Mn3SiS2F6 (space group C2) | r²SCAN+U and HSE06 | largest longitudinal e 0.45 C/m² | largest longitudinal d 8.2 pC/N | largest shear d 16.7 pC/N | size of hydrostatic d 1.8 pC/N | largest longitudinal g 93.7 mV m/N | largest thickness coupling k2 2.6 %